- Au₂Ag₃In₂(100) surface [C2/m], 9.6 Å film: LDA (remark: doubtful: it includes the strain energy of another functional's geometry) surface energy σ 1.1 J/m^2
- CaNiGa₂(001) surface [Cmcm], 17.2 Å film: LDA (remark: doubtful: it includes the strain energy of another functional's geometry) surface energy σ 1.4 J/m^2
- MgLaNO(100) surface [Pca2₁], 8.5 Å film: r²SCAN surface energy σ 0.8 J/m^2
- Sr2CaAg3 [P-3m1], (11-20) surface, 8.0 Å film: HSE06 (remark: doubtful: it includes the strain energy of another functional's geometry) surface energy σ 0.5 J/m^2
- LaNi₃Zn₂(110) surface [Cmcm], 6.1 Å film: WC (remark: doubtful: it includes the strain energy of another functional's geometry) surface energy σ 1.7 J/m^2
- Sc₆Sn₂N(111) surface [Fm3̄m], 5.1 Å film: HSE06 (remark: doubtful: it includes the strain energy of another functional's geometry) surface energy σ 1.1 J/m^2
- CoPtNi2Al4 [P4mm], (110) surface, 6.1 Å film: r²SCAN surface energy σ 1.7 J/m^2
- CrB-type MnB(001) surface, 17.6 Å film: HSEsol (remark: doubtful: it includes the strain energy of another functional's geometry) surface energy σ 2.8 J/m^2
- Ga5P4Sb [I-4], (100) surface, 8.8 Å film: PET-OMAD-S+D3(BJ) (machine-learned potential) surface energy σ 1.3 J/m^2
- Y3CuO [Cmcm], (100) surface, 3.6 Å film: HSE06 (remark: doubtful: it includes the strain energy of another functional's geometry) surface energy σ 0.9 J/m^2
- SnSeTe(010) surface [Pnma], 8.0 Å film: rev-vdW-DF2 (remark: doubtful: it includes the strain energy of another functional's geometry) surface energy σ 0.3 J/m^2
- CsClF₂(010) surface [Pnnm], 7.6 Å film: SCAN+rVV10 (remark: doubtful: it includes the strain energy of another functional's geometry) surface energy σ 0.1 J/m^2
- ZrAgAl(112̄0) surface [P6₃/mmc], 6.8 Å film: PET-MAD-S 1.6 (machine-learned potential) surface energy σ 1.6 J/m^2
- SrZn₃(100) surface [C2/m], 15.2 Å film: BEEF-vdW (remark: doubtful: it includes the strain energy of another functional's geometry) surface energy σ 0.7 J/m^2
- CaPt₂In(101̄0) surface [P6₃/mmc], 11.8 Å film: HSE06 (remark: doubtful: it includes the strain energy of another functional's geometry) surface energy σ 1.3 J/m^2
- fcc Al(001) surface, 10.0 Å film: PET-OMAD-S (machine-learned potential) surface energy σ 1.1 J/m^2 [lab value: Al (Fm-3m): mean surface energy 0.98 J/m² (solid-vapor surface)]
- Ag₂Cu₇(112̄0) surface [R3̄], 9.1 Å film: r2SCAN-L (remark: doubtful: it includes the strain energy of another functional's geometry) surface energy σ 1.2 J/m^2
- BaCo2N2 [I4/mcm], (101) surface, 5.0 Å film: WC (remark: doubtful: it includes the strain energy of another functional's geometry) surface energy σ 1.3 J/m^2
- PbSnTe2 [R-3m], (11-20) surface, 4.5 Å film: r²SCAN surface energy σ 0.2 J/m^2
- CaTi₂N₃(010) surface [Immm], 8.3 Å film: r²SCAN surface energy σ 1.3 J/m^2
- Sc₃IrO(101̄0) surface [R3̄c], 7.0 Å film: PBEsol surface energy σ 1.5 J/m^2
- BaSr(110) surface [Fd3̄m], 10.1 Å film: r2SCAN+SOC surface energy σ 0.3 J/m^2
- MgLaPd₂Al(100) surface [P4/nmm], 12.8 Å film: PBEsol surface energy σ 1.1 J/m^2
- Co₂Sb₃(101̄1) surface [R3̄c], 7.9 Å film: LDA (remark: doubtful: it includes the strain energy of another functional's geometry) surface energy σ 1.3 J/m^2
- Hf₂CuGa₂(100) surface [P4/mbm], 12.7 Å film: PET-OMAD-S (machine-learned potential) surface energy σ 2.0 J/m^2
- ZrNiGe(101̄0) surface [P6₃mc], 10.6 Å film: LDA (remark: doubtful: it includes the strain energy of another functional's geometry) surface energy σ 2.7 J/m^2
- MnZn₂N₃(100) surface [Cmc2₁], 4.7 Å film: WC (remark: not the ground state; doubtful: it includes the strain energy of another functional's geometry) surface energy σ 1.4 J/m^2
- Ga2Al3P5 [C2], (100) surface, 12.9 Å film: PBEsol surface energy σ 1.5 J/m^2
- ScNbRuRh(110) surface [F4̄3m], 13.4 Å film: r2SCAN-L (remark: doubtful: it includes the strain energy of another functional's geometry) surface energy σ 1.7 J/m^2
- InAlBP₃(112̄0) surface [P3m1], 9.3 Å film: PBEsol surface energy σ 0.4 J/m^2
- PtCuAl(112̄0) surface [P3̄m1], 6.4 Å film: MACE-MPA-0 (machine-learned potential) surface energy σ 1.2 J/m^2
- Mn₂Ga₂Si(101̄0) surface [P3̄m1], 10.4 Å film: PBEsol surface energy σ 1.9 J/m^2